Simulation summary

[r2SCAN] Pb2K2Si2O7 [P-3m1]: heat of formation = -2.33 eV per atom
[rev-vdW-DF2] aluminium oxybromide [Pca21]: magnetic moment = 0.00 μ_B/atom
[r2SCAN] AgCaSr [Pnma]: magnetic moment = 0.00 μ_B/atom
[r2SCAN with independent particles and G0W0's gap, where absorption reaches 1 per μm] fresnoite (TiBa2Si2O8), gap: G0W0, wavelength: 589, thickness: 500 (remark: by direct transitions alone, 0.07 eV above the indirect gap): threshold energy hν for an absorption coefficient of 1 per micron = 7.13 eV